Computed values

When substitutional sulfur on the oxygen site complexed with a zinc vacancy (S_O–V_Zn) in wurtzite ZnO (space group P63mc) (charge -2, Cs symmetry) is calculated with RPBE at r2SCAN's lattice, the interatomic distance d_S–Zn from the defect S, averaged over 3 adjacent Zn atoms is 2.239 Å.